Task: estimate the HSE06 result for NaTiI4 (space group P2/m).
Answer: calculated VBM–CBM gap 2.41 eV

Q: What does HSE06 give for CeCu2NpO2Se2 (space group P4mm)?
A: The calculated VBM–CBM gap is 1.87 eV.

Q: What does HSE06 give for trigonal BaIr₂P₂ (space group P3₂21, #154)?
A: The calculated VBM–CBM gap is 0.47 eV.

Task: estimate the HSE06 result for orthorhombic LiHoZrS₄ (space group Imma, #74) (remark: 4f levels left out).
Answer: calculated VBM–CBM gap 2.02 eV

Task: estimate the r2SCAN+rVV10 result for tetragonal Ba₄CuZn₄ (space group P4₂/nmc, #137).
Answer: calculated VBM–CBM gap 0.00 eV

Q: What does HSE06 give for tetragonal KLiHgS₂ (space group I4̄m2, #119)?
A: The calculated VBM–CBM gap is 1.96 eV.

Task: estimate the HSE06 result for Ba4GaTaO8 (space group Cmmm).
Answer: calculated VBM–CBM gap 4.84 eV

Q: What does r2SCAN give for orthorhombic ZnNpO₄ (space group Cmmm, #65)?
A: The calculated VBM–CBM gap is 1.32 eV.

Task: estimate the HSE06 result for monoclinic Sr(NH₃)₂Cl₂ (space group C2/m, #12).
Answer: calculated VBM–CBM gap 6.39 eV

Q: What does HSE06 give for tetragonal Ca₄AsPO (space group I4mm, #107)?
A: The calculated VBM–CBM gap is 2.03 eV.

Task: estimate the r2SCAN result for YCuAgSi2 (space group I-4m2).
Answer: calculated VBM–CBM gap 0.00 eV

Q: What does HSE06 give for monoclinic CsCaCuH₄ (space group P2₁/m, #11)?
A: The calculated VBM–CBM gap is 3.42 eV.

Task: estimate the HSE06 result for monoclinic Ce₄ReBr₅ (space group C2/m, #12).
Answer: calculated VBM–CBM gap 0.00 eV

Task: estimate the HSE06 result for trigonal Gd₂GeBr₂ (space group P3̄m1, #164).
Answer: calculated VBM–CBM gap 0.48 eV

Q: What does r2SCAN give for Pt5AuZn2 (space group Pbam)?
A: The calculated VBM–CBM gap is 0.00 eV.

Task: estimate the r2SCAN result for orthorhombic ordered Zr₀.₅Ti₀.₅Ga (space group Pmmm, #47).
Answer: calculated VBM–CBM gap 0.00 eV

Task: estimate the HSE06 result for monoclinic Li₂EuGeSe₃S (space group Cm, #8).
Answer: calculated VBM–CBM gap 1.90 eV

Q: What does HSE06 give for monoclinic Ba₄ScU₃O₁₂ (space group C2/m, #12)?
A: The calculated VBM–CBM gap is 1.83 eV.

Task: estimate the HSE06 result for triclinic C₂H₄N₂O₄ (space group P1̄, #2).
Answer: calculated VBM–CBM gap 5.64 eV

Q: What does HSE06 give for monoclinic Ba₃Zr₂MoO₉ (space group C2/m, #12)?
A: The calculated VBM–CBM gap is 1.18 eV.

Q: What does GW (G0W0@HSE06) give for monoclinic Ba₂GaGeN (space group P2₁/m, #11)?
A: The calculated VBM–CBM gap is 0.59 eV.

Task: estimate the HSE06 result for cubic Pu₃F₈ (space group Pm3̄m, #221).
Answer: calculated VBM–CBM gap 0.00 eV

Task: estimate the HSE06 result for monoclinic NaLiMnO₃ (space group C2/m, #12).
Answer: calculated VBM–CBM gap 3.70 eV

Q: What does r2SCAN give for hexagonal LaMg₁₅ (space group P6̄m2, #187)?
A: The calculated VBM–CBM gap is 0.00 eV.

Task: estimate the r2SCAN result for Zr2SiAs3 (space group P-4m2).
Answer: calculated VBM–CBM gap 0.00 eV

Q: What does HSE06 give for monoclinic BaCaVF₇ (space group P2₁/c, #14)?
A: The calculated VBM–CBM gap is 3.70 eV.

Task: estimate the HSE06 result for orthorhombic Pb₂OClF (space group Cmme, #67).
Answer: calculated VBM–CBM gap 3.56 eV

Task: estimate the HSE06 result for Li2CoP2O7 (space group C2/c).
Answer: calculated VBM–CBM gap 4.74 eV

Task: estimate the HSE06 result for triclinic Rb(H₂S)(SH) (space group P1̄, #2).
Answer: calculated VBM–CBM gap 4.74 eV

Task: estimate the r2SCAN result for tetragonal Ta₂WBe₂ (space group P4/mbm, #127).
Answer: calculated VBM–CBM gap 0.00 eV

Q: What does HSE06 give for monoclinic Na₂Cu₂NpSe₄ (space group C2/m, #12)?
A: The calculated VBM–CBM gap is 1.18 eV.

Q: What does HSE06 give for monoclinic Rb₂CeSe₃ (space group C2/m, #12)?
A: The calculated VBM–CBM gap is 1.91 eV.